Simulation summary

A surface Ir atom (bonded to 9 Ir, and to Si of the adsorbate; 1.2 Å below the adsorbate-free surface's top heavy atom) beside intact adsorbed SiCl2 on Ir(111), with a quarter layer of O in fcc hollows (2×2) (coverage 0.98 per nm²) was studied in r2SCAN on r2SCAN+rVV10 geometries (remark: a bond of the surface opens), where its ground-state QTAIM charge of Ir equals -0.56 e and its QTAIM charge of Ir in the presence of the core hole, including the hole's charge equals -0.67 e. Within r²SCAN, iridium diffusing by the vacancy mechanism in Al₃Ni₂ [P3̄m1] (substituting for Ni, as a complex with a vacant Ni site) is found to have a net Bader charge of the Ir atom in the transition state of -2.78 e, a magnetic moment of Ir at the transition state of 0 Bohr magnetons, a transition-state relaxation volume of 7.9 Å3 and a shortest Ir–Al separation in the transition-state geometry of 2.30 angstrom. The point defect Ir_Zr in zirconium(IV) carbide [Fm3̄m] was studied in r²SCAN, where its Ir Bader charge equals 0.42 e, its Ir magnetic moment equals 0 Bohr magnetons, its V_rel equals -6.6 Å3 and its minimum Ir-C distance equals 2.34 angstrom.